Simulation summary

| Formula | System | Theory | Zero-point vibrational contribution to the activation energy out of the adsorbed precursor state [eV] | Zero-point vibrational energy (ZPVE) correction to the TS energy, relative to the separated reactants [eV] | Zero-point energy correction to the adsorption energy before reaction [eV] | Zero-point energy correction to the reaction energy from the separated reactants to the separated products [eV] |
|---|---|---|---|---|---|---|
| chlorine-passivated silicon (001) surface with 2×1 periodicity | reaction H2(g) + Cl* → H* + HCl(g) (exchange with a surface group; the two bonds swap partners) at a surface Si atom, 2.36 nm² surface cell | r²SCAN+rVV10 | 0.05 | 0.08 | 0.03 | 0.08 |
| SiO2(101) surface (α-cristobalite) bearing 4.9 OH/nm² as single silanols | reaction O-Si(SiCl3)Cl2* + H2O → O-Si(SiCl3)Cl(OH)* + HCl (co-reactant's ligand exchange; following O-H* + Si2Cl6 → O-Si(SiCl3)Cl2* + HCl; the grafted Si is bonded to one O of the surface; SiCl3 = trichlorosilyl), 1.63 nm² surface cell | r²SCAN+rVV10 | 0.01 | 0.10 | 0.10 | -0.03 |